Calculated properties

Tl2CrPaSe4 (space group P2/m) by r²SCAN+rVV10 → μ_0M_s 0.27 T, spin polarization ratio at the Fermi level 100 %
Sc3Se2S (space group Immm) by r2SCAN meta-GGA → unscreened Drude plasma energy 4.48 eV, lowest unscreened intraband plasma energy over electric-field directions 2.26 eV, lowest plasmon excitation energy 2.56 eV, width of the transparent region above the plasmon frequency 0.00 eV, −Re(ε)/Im(ε) at a wavelength of 633 nm 0.85, α_s (opaque sample) 42 %
NdNi2Sn2 (space group I4/mmm) by r2SCAN meta-GGA → Nd 5d orbital occupancy per atom 2.2, occupied Nd 5d band centre relative to E_F -2.13 eV, Ni 3d orbital occupancy per atom 9.0, occupied Ni 3d band centre relative to E_F -1.67 eV, Sn 5s orbital occupancy per atom 1.4, occupied Sn 5s band centre relative to E_F -7.92 eV
CsLiY2O4 (space group Cmcm) by r2SCAN meta-GGA → E above hull 0.0 meV atom⁻¹, cohesive energy per atom 5.77 eV/atom, calculated density 5.21 g cm⁻³